First-principles data

Compound; Case; Functional; Ag-Br distance [Å]
gaseous AgBr⁺; doublet, cation of: silver monobromide; ωB97X-D3(BJ); 2.555